DFT results

1. orthorhombic antipolar HfO2 (space group No. 61, Pbca) containing silicon on 6.25% and titanium on 6.25% of its cation sites, stress-free, one quasi-random Hf28Si2Ti2O64 cell: r2SCAN+rVV10 Si effective coordination number 4.8, average bond distance of Si to its bonded neighbors 1.766 Å, Hf effective coordination number 6.7, average bond distance of Hf to its bonded neighbors 2.127 Å, Ti effective coordination number 6.0, average bond distance of Ti to its bonded neighbors 2.016 Å
2. polar o-Hf0.75Zr0.25O2 with 3.12% of the cations replaced by Si, stress-free, one quasi-random Hf23Zr8SiO64 cell: r2SCAN+rVV10 Si effective coordination number 5.3, average bond distance of Si to its bonded neighbors 1.816 Å, Hf effective coordination number 6.6, average bond distance of Hf to its bonded neighbors 2.124 Å, Zr effective coordination number 6.7, average bond distance of Zr to its bonded neighbors 2.142 Å